First-principles data

compound; space group; functional; remark; net magnetic moment μ [μB/atom]
AgMnF4; #14; r2SCAN meta-GGA; the magnetic order is undecided; 0.7